Simulation summary

Crystal	Case	Functional	Remark	Thermochemical threshold at 0 K [eV]
gas-phase electron-impact dissociative ionization e + GeF(NH$_2$) → Ge(NH$_2$)⁺ + F + 2e	-	PBE0-D3(BJ)//ωB97X-D3(BJ)	not checked against measurements	12.26
ion-pair production in the gas phase (e + Co(CO)(NO)(OH$_2$) → Co(CO)(OH$_2$)⁺ + NO⁻ + e)	-	r²SCAN-D4//ωB97X-D3(BJ)	not checked against measurements	8.40
reaction SiCl$_3$(NH$_2$)(g) + e⁻ → SiCl$_3$⁺(g) + NH$_2$(g) + 2e⁻	-	CCSD(T)//ωB97X-D3(BJ)	not checked against measurements	12.54
gas-phase ion-pair formation e⁻ + Si(NEtMe)(OMe)2 → Si(NEtMe)(OMe)⁺ + OCH3⁻ + e⁻	-	r²SCAN-D4//ωB97X-D3(BJ)	not checked against measurements	9.04
gas-phase dissociative electron attachment e⁻ + In(SiMe3)Cl2 → InCl2 + SiMe3⁻	-	B2GP-PLYP-D3(BJ)//ωB97X-D3(BJ)	not checked against measurements	2.12
gas-phase ion-pair formation e⁻ + SiMe2(nBu) → SiMe(nBu)⁺ + CH3⁻ + e⁻	-	r²SCAN-D4//ωB97X-D3(BJ)	not checked against measurements	9.72
dissociative (e,2e) reaction of gas-phase SnH$_2$(NH$_2$) leading to neutral SnH(NH$_2$) and the H⁺ ion	-	PBE0-D3(BJ)//ωB97X-D3(BJ)	not checked against measurements	15.13
the gas-phase dissociative ionization e⁻ + SiHF → SiF⁺ + H + 2 e⁻	-	PBE0-D3(BJ)//ωB97X-D3(BJ)	not checked against measurements	10.51
gas-phase reaction e + Ni(CO)$_2$ → CO⁺ + Ni(CO) + 2e	-	ωB97M-V//ωB97X-D3(BJ)	not checked against measurements	15.91
gas-phase dissociative electron attachment e⁻ + Ir(C5Me5)(CO) → Ir(CO) + C5Me5⁻	-	B2GP-PLYP-D3(BJ)//ωB97X-D3(BJ)	not checked against measurements; a ground state's spin is unsure	2.21
gas-phase dissociative attachment (e + CoF(CO)$_2$ → CO + CoF(CO)⁻)	-	PBE0-D3(BJ)//ωB97X-D3(BJ)	not checked against measurements	-0.52
the gas-phase dissociative electron attachment e⁻ + ZrCl(OMe)3 → Zr(OMe)3⁻ + Cl	-	ωB97M-V//ωB97X-D3(BJ)	not checked against measurements	4.94
gas-phase dissociative ionization e⁻ + ZnEt2(PMe3) → ZnEt(PMe3) + C2H5⁺ + 2 e⁻	-	PBE0-D3(BJ)//ωB97X-D3(BJ)	not checked against measurements	10.86
the gas-phase dissociative ionization e⁻ + Mg(OH)(OEt) → Mg(OH)⁺ + OEt + 2 e⁻	-	ωB97M-V//ωB97X-D3(BJ)	not checked against measurements; a structure keeps a stray imaginary mode	11.36
gas-phase dissociative electron attachment e⁻ + Rh(CO)(PMe3) → Rh(CO)⁻ + PMe3	-	PBE0-D3(BJ)//ωB97X-D3(BJ)	not checked against measurements	0.69
gas-phase ion-pair formation e⁻ + Si(NH2)(OMe)3 → Si(NH2)(OMe)2⁺ + OCH3⁻ + e⁻	-	ωB97M-V//ωB97X-D3(BJ)	not checked against measurements	9.54
PbF$_3$ + F⁻ channel of DEA to gaseous PbF$_4$	-	r²SCAN-D4//ωB97X-D3(BJ)	not checked against measurements	-0.34
gas-phase dissociative ionization e⁻ + TeH(vinyl) → Te(vinyl)⁺ + H + 2 e⁻	-	CCSD(T)//ωB97X-D3(BJ)	not checked against measurements	10.93
dissociative attachment process e + MoCl$_5$(OH) → Cl + MoCl$_4$(OH)⁻ in the gas phase	-	PBE0-D3(BJ)//ωB97X-D3(BJ)	not checked against measurements	-2.61
SeOF + F⁻ channel of DEA to gaseous SeOF$_2$	-	r²SCAN-D4//ωB97X-D3(BJ)	not checked against measurements	0.43
reaction Si(SiH$_3$)Cl(g) + e⁻ → SiCl⁺(g) + SiH$_3$(g) + 2e⁻	-	PBE0-D3(BJ)//ωB97X-D3(BJ)	not checked against measurements	9.82
gas-phase electron-impact dissociative ionization e + SF$_5$ → SF$_4$⁺ + F + 2e	-	B2GP-PLYP-D3(BJ)//ωB97X-D3(BJ)	not checked against measurements	13.33
gas-phase dissociative ionization e⁻ + ScCl3(NCMe) → ScCl2(NCMe)⁺ + Cl + 2 e⁻	NCMe: acetonitrile	PBE0-D3(BJ)//ωB97X-D3(BJ)	not checked against measurements	10.97
gas-phase dissociative electron attachment e⁻ + InMeCl → InMe + Cl⁻	-	ωB97M-V//ωB97X-D3(BJ)	not checked against measurements	-0.81